Calculated properties

Crystal; Case; Method; Remark; Result
Ge(001)-(2×1):H; reaction H* + H* → H2(g) (recombinative desorption) at the two atoms of one dimer (Ge-H and Si-H), 2.56 nm² cell; transition-state theory on rev-vdW-DF2//r2SCAN+rVV10; "r2SCAN+rVV10 missed its lab check on barriers; a higher saddle may lie on the way; other bonds change too; the surface rearranged as it relaxed"; "log₁₀ of the first-order rate constant for barrier crossing at 300 °C, in s⁻¹ -3.1; log₁₀ of the first-order rate constant for barrier crossing at 400 °C, in s⁻¹ -0.6; log₁₀ of the first-order rate constant for barrier crossing at 500 °C, in s⁻¹ 1.2"
Si(110) surface with all other surface sites capped by H; reaction SiCl4(g) → SiCl3* + Cl* (dissociative adsorption) at two top atoms that surface each other across a trough (bare Si and bare Si), 1.25 nm² cell; transition-state theory on HSE06-D3(BJ)//r2SCAN+rVV10; r2SCAN+rVV10 missed its lab check on barriers; "log10(k/s⁻¹) from the adsorbed state at 800 °C 9.6; log10(k/s⁻¹) from the adsorbed state at 1000 °C 10.1"
α-cristobalite SiO2(101) with 4.9 single silanols per nm²; reaction O-H* + SiPh(OMe)3 → O-Si(OMe)3* + C6H6 (first ligand exchange), 1.63 nm² cell; transition-state theory on r2SCAN+rVV10; this method missed its lab check on barriers; "log10(k/s⁻¹) from the adsorbed state at 100 °C -8.0; log10(k/s⁻¹) from the adsorbed state at 200 °C -3.6; log10(k/s⁻¹) from the adsorbed state at 300 °C -0.8; log10(k/s⁻¹) from the adsorbed state at 400 °C 1.2"